Calculated properties

HSE06@PBE predicts that InAlN2 in Cm (+3.6% uniaxial strain along [010]) has a calculated smallest direct gap of 2.176 eV. In experiments on Al0.5In0.5N (alloy, wurtzite, P63mc), the optical gap is 2.56 eV (film, sputtered on sapphire, degenerate n-type 10^20-10^21 cm-3, Burstein-Moss shifted). HSE06 predicts that wurtzite SiGe in P6_3mc, hexagonal ((0001) in-plane biaxial strain of +1.2%) has a calculated smallest direct gap of 0.883 eV. HSE06@PBE gives Si3C5 in P-43m (-2.25% biaxial strain in the (001) plane, other dimensions held) a calculated smallest direct gap of 2.149 eV. HSEsol gives GeHfO3 in Pm-3m a calculated smallest direct gap of 2.821 eV. HSE06@PBE gives In2GaAlN4 in I-4 (+1.5% shear strain between [100] and [001]) a calculated smallest direct gap of 2.016 eV. GW (G0W0 from PBE) predicts that Al4TeSe2S in P3m1, trigonal (sheared by +2.25% between the [1-100] and [0001] axes) has a calculated smallest direct gap of 2.248 eV. rVV10 predicts that Mo2S3Se in P21/m has a calculated smallest direct gap of 1.271 eV. HSE06@PBE gives In3GaSe2S2 in P3m1, trigonal ((0001) in-plane biaxial strain of -1.5%) a calculated smallest direct gap of 1.609 eV.